Computed values

crystal; symmetry; system; functional; result
TaNbN2; Pmma; +0.5% uniaxial strain along [010]; DFT-r2SCAN; "longest Ta bond length in the first coordination shell 2.217 Å; mean strain normal to the load axis -0.127 %"
TiTaNbN3; Imm2; +2.4% biaxial strain in the (010) plane; DFT-r2SCAN; "longest Ta bond length in the first coordination shell 2.222 Å; out-of-plane strain normal to (010) -1.075 %"